Simulation summary

[HSE06-D3(BJ)//r2SCAN+rVV10] Ge(111) whose top-layer Ge atoms each carry one H, etch step (*Ge)SiI3 + I(g) → *Ge• + SiI4(g) (I• breaking the last Si-Ge back bond, from the Si side), 1.25 nm² supercell (remark: this method missed its lab check on barriers; a barrierless path may exist; its electronic state is in doubt; semilocal DFT tends to lower or remove radicals' barriers): E(TS) − E(adsorbed state) = 0.71 eV, Ea,rev (from the adsorbed products) = 0.71 eV, maximum energy climb along the path through desorption, from any state to a later one = 0.75 eV
[RPBE//r2SCAN+rVV10] amorphous SiO2 with 4.1 OH per nm², reaction O-H* + O-Mn(C5H5)* → (O)2Mn* + CpH (later ligand exchange; following O-H* + MnCp2 → O-Mn(C5H5)* + CpH; the grafted Mn is bonded to one O and one OH of the surface), 1.45 nm² cell (remark: r2SCAN+rVV10 missed its lab check on barriers; one patch of a glass that a learned potential made): activation barrier = 0.67 eV, activation energy of the reverse reaction starting from the adsorbed products = 0.61 eV, overall barrier height, largest energy difference between any state and a later, higher one, counting desorption = 0.67 eV
[HSE06-D3(BJ)//r2SCAN+rVV10] slab of Si(111) whose top-layer atoms are each capped with one H, etch step (*Si)3Si(OH) + H2O(g) + NH3(g) → (*Si)2Si(OH)2 + *SiH + NH3(g) (H2O breaking the Si-Si back bond, with NH3 as the proton's relay), cell area 1.15 nm² (remark: r2SCAN+rVV10 missed its lab check on barriers; a higher saddle may lie on the way; the saddle covers only part of the step): E_act (adsorbed reactants → TS) = 2.30 eV, E(TS) − E(separated reactants) = 1.32 eV, reverse barrier height measured from the adsorbed product state = 1.55 eV
[RPBE//r2SCAN+rVV10] hydroxylated α-phase Al2O3(0001) at 15.3 bridging OH per nm², reaction O-Si(SiCl3)Cl2* + H2O → O-Si(SiCl3)Cl(OH)* + HCl (co-reactant's ligand exchange; following O-H* + Si2Cl6 → O-Si(SiCl3)Cl2* + HCl; the grafted Si is bonded to one O and two OH of the surface; SiCl3 = trichlorosilyl), cell area 1.37 nm² (remark: r2SCAN+rVV10 missed its lab check on barriers; the saddle may be that of another motion): E_act (adsorbed reactants → TS) = 0.38 eV, ΔE‡ relative to separated reactants = -0.02 eV, reverse activation barrier from an intermediate = 0.32 eV, largest energy rise from any state to any later state along the reaction coordinate, including product desorption = 0.38 eV